Computed values

With DFT (PBE), we obtain for monoclinic InGaScAlO6 (space group Cm) (remark: doubtful: the cell and its end members may not have kept one structure) a ΔH_mix relative to InGaAl2O6 (Cm) and InGaSc2O6 (Cm) of 6.400 meV atom⁻¹.